r2SCAN meta-GGA predicts that a Zn atom (bonded to 4 O; to 5 O without the defect; 2.86 Å from the defect) at interstitial H (charge -1; as H on metal; nearest metals Zn at 1.7 Å, In at 1.9 Å, Zn at 2.9 Å, In at 2.9 Å and In at 3.4 Å) in underdense amorphous InGaZnO₄ of density 5.53 g/cm³ (remark: not checked against measurements; a learned potential made the glass; usually not the lowest form at this charge; without the cell's charged background, about 0.2 eV higher per unit of positive charge; with the core hole its sign may differ) has an initial-state ΔBE(Zn 1s) vs. the Zn mean in the defect-free film of -0.15 eV and an initial-state Zn 1s core-level binding energy shift relative to the same atom in the defect-free structure of -0.04 eV. r2SCAN meta-GGA gives a Zn atom (bonded to 4 O; to 5 O without the defect; 3.88 Å from the defect) at an O vacancy (charge +2; the missing O was bonded to 2 In, 1 Ga and 1 Zn; nearest metals In at 2.1 Å, In at 2.3 Å, Ga at 2.4 Å, Zn at 2.9 Å and Ga at 3.3 Å) in a-InGaZnO (In:Ga:Zn = 3:1:2) (remark: not checked against measurements; a learned potential made the glass; includes a lasting rearrangement of the glass; without the cell's charged background, about 0.2 eV higher per unit of positive charge; with the core hole its sign may differ) an initial-state ΔBE(Zn 1s) vs. the Zn mean in the defect-free film of -0.06 eV and an initial-state Zn 1s core-level binding energy shift relative to the same atom in the defect-free structure of -0.18 eV. r2SCAN meta-GGA gives a Zn atom (bonded to 4 O; 3.95 Å from the defect) at an O vacancy holding two H (charge 0; as two H on metals; the missing O was bonded to 1 Ga and 3 Zn; nearest metals Zn at 1.6 Å, Ga at 1.9 Å, Zn at 1.9 Å, Zn at 3.0 Å and Zn at 3.2 Å) in amorphous Ga-Zn-O with Ga:Zn = 1:2 (remark: not checked against measurements; a learned potential made the glass; with the core hole its sign may differ) an initial-state ΔBE(Zn 1s) vs. the Zn mean in the defect-free film of -0.23 eV and an initial-state Zn 1s core-level binding energy shift relative to the same atom in the defect-free structure of -0.06 eV. r2SCAN meta-GGA gives a Zn atom (bonded to 4 O; 3.46 Å from the defect) at interstitial H (charge -1; as a hydroxyl; nearest metals Zn at 2.4 Å, Zn at 2.4 Å, In at 2.5 Å, In at 2.6 Å and Zn at 3.4 Å) in amorphous In-Zn-O with In:Zn = 1:3 (remark: not checked against measurements; a learned potential made the glass; it may ionize in a larger cell; metals trap two of the electrons, and in HSE06 such forms are almost never as stable as charge +1; without the cell's charged background, about 0.2 eV higher per unit of positive charge; with the core hole its sign may differ) an initial-state ΔBE(Zn 1s) vs. the Zn mean in the defect-free film of -0.50 eV and an initial-state Zn 1s core-level binding energy shift relative to the same atom in the defect-free structure of -0.12 eV. r2SCAN meta-GGA predicts that a Zn atom (bonded to 4 O; 3.60 Å from the defect) (the higher in shift of 2 such) at an O vacancy holding one H (charge -1; as H on metal; the missing O was bonded to 1 In and 3 Zn; nearest metals In at 1.9 Å, Zn at 1.9 Å, Zn at 2.3 Å, Zn at 2.4 Å and Zn at 3.6 Å) in amorphous In-Zn-O with In:Zn = 1:2 (remark: not checked against measurements; a learned potential made the glass; it may ionize in a larger cell; metals trap two of the electrons, and in HSE06 such forms are almost never as stable as charge +1; without the cell's charged background, about 0.2 eV higher per unit of positive charge; with the core hole its sign may differ) has an initial-state ΔBE(Zn 1s) vs. the Zn mean in the defect-free film of -0.10 eV and an initial-state Zn 1s core-level binding energy shift relative to the same atom in the defect-free structure of 0.11 eV. r2SCAN meta-GGA gives a Zn atom (bonded to 5 O; 3.62 Å from the defect) at interstitial H (charge -1; as H on metal; nearest metals In at 1.9 Å, In at 2.0 Å, Ga at 2.8 Å, Ga at 3.0 Å and In at 3.5 Å) in a-InGaZnO (In:Ga:Zn = 3:2:1) (remark: not checked against measurements; a learned potential made the glass; the structure isn't a minimum in HSE06; usually not the lowest form at this charge; without the cell's charged background, about 0.2 eV higher per unit of positive charge; with the core hole its sign may differ) an initial-state ΔBE(Zn 1s) vs. the Zn mean in the defect-free film of 0.16 eV and an initial-state Zn 1s core-level binding energy shift relative to the same atom in the defect-free structure of 0.11 eV. r2SCAN meta-GGA gives a Zn atom (bonded to 5 O; 3.73 Å from the defect) at an O vacancy holding one H (charge -1; as H on metal; the missing O was bonded to 2 Ga and 1 Zn; nearest metals Ga at 1.3 Å, Ga at 2.0 Å, Zn at 2.1 Å, Ga at 3.1 Å and Ga at 3.3 Å) in amorphous Ga-Zn-O with Ga:Zn = 2:1 (remark: not checked against measurements; a learned potential made the glass; metals trap two of the electrons, and in HSE06 such forms are almost never as stable as charge +1; without the cell's charged background, about 0.2 eV higher per unit of positive charge; with the core hole its sign may differ) an initial-state ΔBE(Zn 1s) vs. the Zn mean in the defect-free film of 0.38 eV and an initial-state Zn 1s core-level binding energy shift relative to the same atom in the defect-free structure of 0.11 eV. r2SCAN meta-GGA predicts that a Zn atom (bonded to 4 O; 2.89 Å from the defect) at interstitial H (charge -1; as a hydroxyl; nearest metals Ga at 2.4 Å, In at 2.6 Å, Zn at 2.9 Å, Ga at 3.1 Å and Ga at 3.3 Å) in a-InGaZnO (In:Ga:Zn = 1:1:2) (remark: not checked against measurements; a learned potential made the glass; metals trap two of the electrons, and in HSE06 such forms are almost never as stable as charge +1; includes a lasting rearrangement of the glass; without the cell's charged background, about 0.2 eV higher per unit of positive charge; with the core hole its sign may differ) has an initial-state ΔBE(Zn 1s) vs. the Zn mean in the defect-free film of 0.00 eV and an initial-state Zn 1s core-level binding energy shift relative to the same atom in the defect-free structure of -0.20 eV.